DFT results

Formula & Space group & Case & Method & Remark & Result \\
\hline
diamond cubic silicon & - & interstitial silicon, charge +1, spin 1/2, about C3v symmetry, nucleus: Si with 4 Si at 2.38 to 2.39 Å, 2.79 Å from the atom with the most spin & DD-PBE0 on HSE06 geometries & this charge is never the stable one & net spin on the atom (in its Voronoi cell) 0.014 electrons \\
4H-silicon carbide & - & pair made of interstitial hydrogen and boron at the silicon position, 4H polytype, charge -1, spin 1/2, on the hexagonal site of Si, about C3v symmetry, nucleus: Si with 4 C at 1.88 to 1.91 Å, 3.09 Å from the atom with the most spin, mean of 6 alike & DD-PBE0 on HSE06 geometries & - & net spin on the atom (in its Voronoi cell) 0.019 electrons \\
m-hafnia & - & interstitial nickel, charge +1, spin 1/2, about Ci symmetry, nucleus: Ni with 4 O at 1.98 to 1.99 Å and 2 Hf at 2.47 to 2.48 Å, part of the defect and with the most spin & DD-PBE0 on HSE06 geometries & - & net spin on the atom (in its Voronoi cell) 0.893 electrons \\
low quartz (silicon dioxide) & - & pair made of a vacancy on the silicon sublattice and fluorine at the oxygen position, charge 0, spin 1/2, about C1 symmetry, nucleus: Si with 4 O at 1.61 to 1.62 Å, 3.29 Å from the atom with the most spin & PBEsol on HSE06 geometries & - & net spin on the atom (in its Voronoi cell) 0.001 electrons \\
beta-silicon nitride & - & pair made of phosphorus at the silicon position and oxygen at the nitrogen position, charge +1, spin 1/2, on the N site with 3 Si at a mean 1.73 Å, about Cs symmetry, nucleus: P with 3 N at 1.65 to 1.66 Å, part of the defect and with the most spin & HSE06 & this charge is never the stable one & net spin on the atom (in its Voronoi cell) 0.535 electrons; net s spin on the atom (in its PAW sphere) 0.096 electrons; net p spin on the atom (in its PAW sphere) 0.232 electrons; net d spin on the atom (in its PAW sphere) 0.030 electrons \\
wurtzite GaN & P63mc & F on N's site next to a vacancy of Ga, charge +1, spin 1, about Cs symmetry, nucleus: F with 3 Ga at 2.08 to 2.11 Å, part of the defect, 3.6 Å from the atom with the most spin & HSE06 & the ground state is unsure & net spin on the atom (in its Voronoi cell) 0.000 electrons; net p spin on the atom (in its PAW sphere) 0.001 electrons \\
zinc-blende SiGe & F-43m & interstitial Fe, an ordered alloy, charge +1, spin 3/2, about C3v symmetry, nucleus: Ge with 4 Si at 2.40 to 2.44 Å and 1 Fe at 2.84 Å, 2.84 Å from the atom with the most spin, mean of 3 alike & HSE06 & - & net spin on the atom (in its Voronoi cell) -0.018 electrons; net s spin on the atom (in its PAW sphere) 0.002 electrons; net p spin on the atom (in its PAW sphere) -0.013 electrons; net d spin on the atom (in its PAW sphere) 0.002 electrons \\
sinoite (disilicon dinitride oxide) & - & tin at the silicon position, charge -1, spin 1/2, about C1 symmetry, nucleus: Si with 1 O at 1.62 Å and 3 N at 1.72 to 1.75 Å, 3.02 Å from the atom with the most spin & HSE06 & this charge is never the stable one & net spin on the atom (in its Voronoi cell) 0.004 electrons; net s spin on the atom (in its PAW sphere) -0.001 electrons; net p spin on the atom (in its PAW sphere) -0.002 electrons; net d spin on the atom (in its PAW sphere) -0.001 electrons \\